With r2SCAN, we obtain for AlHfNiPt (F-43m) an energy of formation of -0.9 eV/atom.